Computed values

r²SCAN run on Na2LuAgO3 (space group #123) finished: formation energy = -2.1 eV/atom